First-principles data

At the r2SCAN+rVV10 and r2SCAN level, In2S3 (P61) (remark: signs depend on the cell's orientation) shows a d14 coefficient of -1.4 pC/N, a d15 coefficient of -2.3 pC/N, a d31 coefficient of -2.1 pC/N and a d33 coefficient of 10.3 pC/N. At the r2SCAN and PBEsol+U level, Cu4MnSi2S7 (C2) (remark: signs depend on the cell's orientation) shows a d14 coefficient of -2.9 pC/N, a d16 coefficient of 2.1 pC/N, a d21 coefficient of 1.1 pC/N, a d22 coefficient of -0.5 pC/N, a d23 coefficient of -0.5 pC/N and a d25 coefficient of -2.1 pC/N. At the r²SCAN level, CdZn₂S₃ (Cc, #9) (remark: signs depend on the cell's orientation) shows a d11 coefficient of -2.3 pC/N, a d12 coefficient of 2.4 pC/N, a d13 coefficient of 0.0 pC/N, a d15 coefficient of -2.5 pC/N, a d24 coefficient of -2.7 pC/N and a d26 coefficient of 4.6 pC/N. According to r²SCAN, ZnInGaSeS₃ (P1, #1) (remark: signs depend on the cell's orientation) has a d31 coefficient of 1.7 pC/N, a d32 coefficient of -2.0 pC/N, a d33 coefficient of 0.1 pC/N, a d34 coefficient of 0.4 pC/N, a d35 coefficient of 1.0 pC/N and a d36 coefficient of -7.1 pC/N. At the r²SCAN level, AlTaO4 (Pnc2) (remark: signs depend on the cell's orientation) shows a d15 coefficient of -12.9 pC/N, a d24 coefficient of 16.3 pC/N, a d31 coefficient of -1.9 pC/N, a d32 coefficient of 3.0 pC/N and a d33 coefficient of -3.2 pC/N. According to r2SCAN+U+rVV10 and HSE06, MnMoTeO6 (P21212) (remark: signs depend on the cell's orientation) has a d14 coefficient of -7.7 pC/N, a d25 coefficient of -15.2 pC/N and a d36 coefficient of -2.1 pC/N. According to r2SCAN+rVV10 and r2SCAN, ordered Sn₀.₂₅Ge₀.₇₅Se (Pm, #6) (remark: signs depend on the cell's orientation) has a d31 coefficient of 1.8 pC/N, a d32 coefficient of 0.1 pC/N, a d33 coefficient of 7.2 pC/N and a d35 coefficient of -0.3 pC/N. At the r²SCAN level, BaGeB₂S₆ (P1, #1) (remark: signs depend on the cell's orientation) shows a d11 coefficient of -0.8 pC/N, a d12 coefficient of 2.3 pC/N, a d13 coefficient of -0.9 pC/N, a d14 coefficient of 2.6 pC/N, a d15 coefficient of -0.3 pC/N and a d16 coefficient of -15.9 pC/N. At the r²SCAN level, KZn₂(BO₃)Br₂ (R32, #155) (remark: signs depend on the cell's orientation) shows a d11 coefficient of -2.5 pC/N and a d14 coefficient of 4.3 pC/N. At the r²SCAN level, BaAg₂SiSeS₃ (P1, #1) (remark: signs depend on the cell's orientation) shows a d11 coefficient of 3.3 pC/N, a d12 coefficient of -2.8 pC/N, a d13 coefficient of 1.8 pC/N, a d14 coefficient of 2.8 pC/N, a d15 coefficient of -1.1 pC/N and a d16 coefficient of 0.2 pC/N. According to r2SCAN+U and HSE06, FeTiO₃ (P1, #1) (remark: signs depend on the cell's orientation) has a d31 coefficient of -0.2 pC/N, a d32 coefficient of 0.3 pC/N, a d33 coefficient of -0.3 pC/N, a d34 coefficient of 2.0 pC/N, a d35 coefficient of 3.1 pC/N and a d36 coefficient of 1.1 pC/N. At the r2SCAN+rVV10 and r2SCAN level, ordered MgSnAs₁.₅P₀.₅ (C2, #5) (remark: signs depend on the cell's orientation) shows a d34 coefficient of -1.6 pC/N and a d36 coefficient of -1.7 pC/N. According to r²SCAN, ordered Sr₀.₅Ca₀.₅SnO₃ (Pmc2₁, #26) (remark: signs depend on the cell's orientation) has a d15 coefficient of -2.2 pC/N, a d24 coefficient of -2.2 pC/N, a d31 coefficient of -0.2 pC/N, a d32 coefficient of 0.1 pC/N and a d33 coefficient of 0.0 pC/N. According to r2SCAN and PBEsol+U, ZrV2Se4 (Cm) (remark: signs depend on the cell's orientation) has a d31 coefficient of 1.7 pC/N, a d32 coefficient of 2.9 pC/N, a d33 coefficient of -4.4 pC/N and a d35 coefficient of -5.7 pC/N. At the r2SCAN+rVV10 and r2SCAN level, CdBeTe₂ (I4̄2d, #122) (remark: signs depend on the cell's orientation) shows a d14 coefficient of 1.4 pC/N and a d36 coefficient of -0.7 pC/N. According to r²SCAN, Hf7ZrO16 (P1) (remark: signs depend on the cell's orientation) has a d31 coefficient of 0.0 pC/N, a d32 coefficient of 0.1 pC/N, a d33 coefficient of 0.0 pC/N, a d34 coefficient of 2.2 pC/N, a d35 coefficient of -2.2 pC/N and a d36 coefficient of -0.1 pC/N. According to r²SCAN, BaO3 (Aea2) (remark: signs depend on the cell's orientation) has a d15 coefficient of 12.0 pC/N, a d24 coefficient of 8.0 pC/N, a d31 coefficient of -5.9 pC/N, a d32 coefficient of 11.4 pC/N and a d33 coefficient of -12.5 pC/N. At the r2SCAN+rVV10 and r2SCAN level, ordered In₀.₂₅Al₀.₇₅Sb (P4̄3m, #215) (remark: signs depend on the cell's orientation) shows a d14 coefficient of -2.1 pC/N. At the r²SCAN level, Bi₃W₂SbO₁₂ (P1, #1) (remark: signs depend on the cell's orientation) shows a d31 coefficient of 17.5 pC/N, a d32 coefficient of 21.8 pC/N, a d33 coefficient of -35.3 pC/N, a d34 coefficient of 26.4 pC/N, a d35 coefficient of 0.0 pC/N and a d36 coefficient of 7.9 pC/N. At the r2SCAN+rVV10 and r2SCAN level, C₁₄H₂₀Cl₂N₂Na₂O₇S₂ (C2, #5) (remark: signs depend on the cell's orientation) shows a d14 coefficient of 0.1 pC/N, a d16 coefficient of 2.3 pC/N, a d21 coefficient of 3.8 pC/N, a d22 coefficient of -0.4 pC/N, a d23 coefficient of -3.7 pC/N and a d25 coefficient of -0.7 pC/N. According to r²SCAN, SrZnOS (P63mc) (remark: signs depend on the cell's orientation) has a d15 coefficient of 12.1 pC/N, a d31 coefficient of 4.7 pC/N and a d33 coefficient of -8.2 pC/N. According to r2SCAN+rVV10 and r2SCAN, SeS₂ (P1, #1) (remark: signs depend on the cell's orientation) has a d31 coefficient of -0.6 pC/N, a d32 coefficient of 0.0 pC/N, a d33 coefficient of 0.7 pC/N, a d34 coefficient of 2.8 pC/N, a d35 coefficient of -2.6 pC/N and a d36 coefficient of -3.8 pC/N. According to r2SCAN+U and HSE06, Fe₃Al₂Si₃O₁₂ (Cc, #9) (remark: signs depend on the cell's orientation) has a d31 coefficient of -0.1 pC/N, a d32 coefficient of 0.2 pC/N, a d33 coefficient of 0.3 pC/N and a d35 coefficient of 0.8 pC/N. At the r²SCAN level, BaPd(IO₃)₄ (P1, #1) (remark: signs depend on the cell's orientation) shows a d11 coefficient of -7.4 pC/N, a d12 coefficient of -6.1 pC/N, a d13 coefficient of -7.5 pC/N, a d14 coefficient of 4.0 pC/N, a d15 coefficient of 17.5 pC/N and a d16 coefficient of -3.4 pC/N.